Simulation summary

crystal & symmetry & system & functional & remark & result \\
\hline
PdCuO2 & Pmna, #53 & temperature: 300, mass of: Pd, mass: 63.5 & Boltzmann equation in the hybrid HSE06, with Pd's mass set to 63.5 & without scattering by spins & b-axis lattice thermal conductivity κ_lat at 300 K with mass substitution on one element (HSE06, phonon BTE) 68.23 W m⁻¹ K⁻¹; κph parallel to c at 300 K from the Peierls–Boltzmann equation at the HSE06 level, with one element assigned a different mass 69.85 W m⁻¹ K⁻¹ \\
Zn5Nd & P6/mmm, #191 & - & DFT (r2SCAN) & - & incompressibility 87 GPa \\
Be6GeO8 & I-42m, #121 & - & DFT (r2SCAN) & - & cell volume per atom 7.8 Å³ per atom \\
Sc5As4Se & Immm & - & DFT (r2SCAN) & - & ρ 4.89 g/cm^3; E_hull (compound itself excluded from the hull) 3 meV/atom; E_coh 5.10 eV/atom; DOS at EF 0.20 per eV per atom \\